Within r²SCAN0, Zn₃SSeTe (space group Imm2) is found to have a calculated energy gap of 3.07 eV.